[ωB97M-V//ωB97X-D3(BJ)] gas-phase formation of Mo(CH₂CHCH₂)₃(SiH₃) and CH₃CHCH₂ from Mo(CH₂CHCH₂)₄ and SiH₄ by silylation: Eckart tunneling correction factor for the highest transition state at 100 °C = 1.4, Eckart tunneling correction factor for the highest transition state at 200 °C = 1.2, Eckart tunneling correction factor for the highest transition state at 300 °C = 1.1, Eckart tunneling correction factor for the highest transition state at 400 °C = 1.1
[ωB97M-V//ωB97X-D3(BJ)] gas-phase protolysis Pt(CH3)(cod)F + HF → Pt(cod)F2 + CH4, cod: 1,5-cyclooctadiene: Eckart tunneling correction factor for the highest transition state at 100 °C = 2, Eckart tunneling correction factor for the highest transition state at 200 °C = 1.5, Eckart tunneling correction factor for the highest transition state at 300 °C = 1.3, Eckart tunneling correction factor for the highest transition state at 400 °C = 1.2
[ωB97M-V//ωB97X-D3(BJ)] gas-phase formation of RuH₂(O)F₂ and HF from RuH(O)F₃ and H₂ by protonolysis: Eckart tunneling correction factor for the highest transition state at 100 °C = 2.1, Eckart tunneling correction factor for the highest transition state at 200 °C = 1.5, Eckart tunneling correction factor for the highest transition state at 300 °C = 1.3, Eckart tunneling correction factor for the highest transition state at 400 °C = 1.2
[ωB97M-V//ωB97X-D3(BJ) (ωB97X-V for some structures)] insertion RuOF₄(g) + SiF₂(g) → RuO(SiF₃)F₃(g): Eckart tunneling correction factor for the highest transition state at 100 °C = 1, Eckart tunneling correction factor for the highest transition state at 200 °C = 1, Eckart tunneling correction factor for the highest transition state at 300 °C = 1, Eckart tunneling correction factor for the highest transition state at 400 °C = 1
[ωB97M-V//ωB97X-D3(BJ)] gas-phase formation of Mo(PH₂)Cl₄ and HCl from MoCl₅ and PH₃ by protonolysis: Eckart tunneling correction factor for the highest transition state at 100 °C = 1.8, Eckart tunneling correction factor for the highest transition state at 200 °C = 1.4, Eckart tunneling correction factor for the highest transition state at 300 °C = 1.3, Eckart tunneling correction factor for the highest transition state at 400 °C = 1.2
[ωB97M-V//ωB97X-D3(BJ)] gas-phase oxidative addition of CH₄ to Rh(Me-amd)(CO) to give RhH(Me-amd)(CH₃)(CO), Me-amd: N,N'-dimethylacetamidinate: Eckart tunneling correction factor for the highest transition state at 100 °C = 1, Eckart tunneling correction factor for the highest transition state at 200 °C = 1, Eckart tunneling correction factor for the highest transition state at 300 °C = 1, Eckart tunneling correction factor for the highest transition state at 400 °C = 1
[ωB97M-V//ωB97X-D3(BJ)] the gas-phase protolysis SiH2Cl2 + PH3 → PH2SiH2Cl + HCl: Eckart tunneling correction factor for the highest transition state at 100 °C = 2, Eckart tunneling correction factor for the highest transition state at 200 °C = 1.5, Eckart tunneling correction factor for the highest transition state at 300 °C = 1.3, Eckart tunneling correction factor for the highest transition state at 400 °C = 1.2
[ωB97M-V//ωB97X-D3(BJ)] gas-phase formation of WOF₂I₂ and HF from WOF₃I and HI by protonolysis: Eckart tunneling correction factor for the highest transition state at 100 °C = 1.3, Eckart tunneling correction factor for the highest transition state at 200 °C = 1.2, Eckart tunneling correction factor for the highest transition state at 300 °C = 1.1, Eckart tunneling correction factor for the highest transition state at 400 °C = 1.1
[ωB97M-V//ωB97X-D3(BJ)] gas-phase silylation Sc(Me-amd)Cp2 + Si2H6 → Sc(SiH3)Cp2 + SiH3N(C(CH3)(NCH3))(CH3), Me-amd: N,N'-dimethylacetamidinate: Eckart tunneling correction factor for the highest transition state at 100 °C = 1, Eckart tunneling correction factor for the highest transition state at 200 °C = 1, Eckart tunneling correction factor for the highest transition state at 300 °C = 1, Eckart tunneling correction factor for the highest transition state at 400 °C = 1
[ωB97M-V//ωB97X-D3(BJ)] gas-phase oxidative addition of SiH₂Cl₂ to the N,N'-dimethylacetamidinate complex Ir(Me-amd)(CO)₂, forming Ir(Me-amd)(SiH₂Cl)Cl(CO)₂, Me-amd: N,N'-dimethylacetamidinate: Eckart tunneling correction factor for the highest transition state at 100 °C = 1, Eckart tunneling correction factor for the highest transition state at 200 °C = 1, Eckart tunneling correction factor for the highest transition state at 300 °C = 1, Eckart tunneling correction factor for the highest transition state at 400 °C = 1
[ωB97M-V//ωB97X-D3(BJ)] the gas-phase protolysis Si(OCH3)4 + HCOOH → Si(OCH3)3(OCHO) + CH3OH: Eckart tunneling correction factor for the highest transition state at 100 °C = 1, Eckart tunneling correction factor for the highest transition state at 200 °C = 1, Eckart tunneling correction factor for the highest transition state at 300 °C = 1, Eckart tunneling correction factor for the highest transition state at 400 °C = 1
[ωB97M-V//ωB97X-D3(BJ)] gas-phase ligand exchange NiCl2 + SiH3N(CH3)2 → Ni(N(CH3)2)Cl + SiH3Cl: Eckart tunneling correction factor for the highest transition state at 100 °C = 1, Eckart tunneling correction factor for the highest transition state at 200 °C = 1, Eckart tunneling correction factor for the highest transition state at 300 °C = 1, Eckart tunneling correction factor for the highest transition state at 400 °C = 1
[ωB97M-V//ωB97X-D3(BJ)] gas-phase ligand exchange NbCp(CO)4 + Al(CH3)3 → Nb(CH3)(CO)4 + Al(CH3)2Cp: Eckart tunneling correction factor for the highest transition state at 100 °C = 1, Eckart tunneling correction factor for the highest transition state at 200 °C = 1, Eckart tunneling correction factor for the highest transition state at 300 °C = 1, Eckart tunneling correction factor for the highest transition state at 400 °C = 1
[ωB97M-V//ωB97X-D3(BJ)] gas-phase formation of SiH(OH)₃ and HCl from SiHCl(OH)₂ and H₂O by protonolysis: Eckart tunneling correction factor for the highest transition state at 100 °C = 1, Eckart tunneling correction factor for the highest transition state at 200 °C = 1, Eckart tunneling correction factor for the highest transition state at 300 °C = 1, Eckart tunneling correction factor for the highest transition state at 400 °C = 1
[ωB97M-V//ωB97X-D3(BJ)] gas-phase protolysis SiH3N(CH3)2 + (CH3)2NNH2 → SiH2(N(CH3)2)(NHN(CH3)2) + H2: Eckart tunneling correction factor for the highest transition state at 100 °C = 5.1, Eckart tunneling correction factor for the highest transition state at 200 °C = 2.4, Eckart tunneling correction factor for the highest transition state at 300 °C = 1.8, Eckart tunneling correction factor for the highest transition state at 400 °C = 1.5
[ωB97M-V//ωB97X-D3(BJ)] gas-phase ligand transfer Rh(hfacac)(CO)₂ + Al(CH₃)₂Cl -> RhCl(CO)₂ + Al(hfacac)(CH₃)₂, hfac: hexafluoroacetylacetonate: Eckart tunneling correction factor for the highest transition state at 100 °C = 1, Eckart tunneling correction factor for the highest transition state at 200 °C = 1, Eckart tunneling correction factor for the highest transition state at 300 °C = 1, Eckart tunneling correction factor for the highest transition state at 400 °C = 1
[ωB97M-V//ωB97X-D3(BJ)] the gas-phase ligand exchange MoH2Cl2 + BH3 → MoH3Cl + BH2Cl: Eckart tunneling correction factor for the highest transition state at 100 °C = 1, Eckart tunneling correction factor for the highest transition state at 200 °C = 1, Eckart tunneling correction factor for the highest transition state at 300 °C = 1, Eckart tunneling correction factor for the highest transition state at 400 °C = 1
[ωB97M-V//ωB97X-D3(BJ)] vapor-phase protolysis RhCp(CO)2 + CH₃SH → Rh(CH₃S)(CO)₂ + C5H6: Eckart tunneling correction factor for the highest transition state at 100 °C = 1, Eckart tunneling correction factor for the highest transition state at 200 °C = 1, Eckart tunneling correction factor for the highest transition state at 300 °C = 1, Eckart tunneling correction factor for the highest transition state at 400 °C = 1
[ωB97M-V//ωB97X-D3(BJ)] the gas-phase abstraction Ru(CH2CHCH2)2(cod) + CH3 → Ru(cyclo[CH2CH2CHCHCH2CHCHCH])(CH2CHCH2)2 + CH4, cod: 1,5-cyclooctadiene: Eckart tunneling correction factor for the highest transition state at 100 °C = 5.8, Eckart tunneling correction factor for the highest transition state at 200 °C = 2.9, Eckart tunneling correction factor for the highest transition state at 300 °C = 2, Eckart tunneling correction factor for the highest transition state at 400 °C = 1.7
[ωB97M-V//ωB97X-D3(BJ)] the gas-phase protolysis GeHF3 + HF → GeF4 + H2: Eckart tunneling correction factor for the highest transition state at 100 °C = 3.2, Eckart tunneling correction factor for the highest transition state at 200 °C = 1.9, Eckart tunneling correction factor for the highest transition state at 300 °C = 1.5, Eckart tunneling correction factor for the highest transition state at 400 °C = 1.4
[ωB97M-V//ωB97X-D3(BJ)] gas-phase formation of BBr₂PH₂ and HBr from BBr₃ and PH₃ by protonolysis: Eckart tunneling correction factor for the highest transition state at 100 °C = 2, Eckart tunneling correction factor for the highest transition state at 200 °C = 1.5, Eckart tunneling correction factor for the highest transition state at 300 °C = 1.3, Eckart tunneling correction factor for the highest transition state at 400 °C = 1.2
[ωB97M-V//ωB97X-D3(BJ)] gas-phase protolytic release of EtCpH from (EtCp)Rh(CO)2 by CH₃OH, leaving Rh(CH₃O)(CO)₂, EtCpH: 1-ethylcyclopentadiene: Eckart tunneling correction factor for the highest transition state at 100 °C = 1, Eckart tunneling correction factor for the highest transition state at 200 °C = 1, Eckart tunneling correction factor for the highest transition state at 300 °C = 1, Eckart tunneling correction factor for the highest transition state at 400 °C = 1
[ωB97M-V//ωB97X-D3(BJ)] gas-phase reaction RuCp2 + Si(OCH3)(OSiH3)3 → Ru(CH3O)Cp + Si(OSiH3)3(cyclo[CHCHCHCHCH]), second reactant: a molecular model of a methoxy group; surface modeled: silica (remark: another of the model's groups binds in the highest saddle, which may lie too low): Eckart tunneling correction factor for the highest transition state at 100 °C = 1, Eckart tunneling correction factor for the highest transition state at 200 °C = 1, Eckart tunneling correction factor for the highest transition state at 300 °C = 1, Eckart tunneling correction factor for the highest transition state at 400 °C = 1